Computed values

Calculations on the recoil ejection of Si from the surface of bare C54-TiSi2(001) (kick 25° from the outward normal at a random open azimuth to the Si atom, which has 4 Si-Ti and 3 Si-Si bonds to the surface and is outermost, 1.57 nm² cell at 0 K, one trajectory after a recoil of 8.072 eV) with r2SCAN molecular dynamics yield a rise of the Si (at 67.03 fs) of 3.51 Å, a rise of the Si (at 84.95 fs) of 4.04 Å, a rise of the Si (at 104.61 fs) of 4.51 Å and a rise of the Si (at 130.42 fs) of 5.01 Å.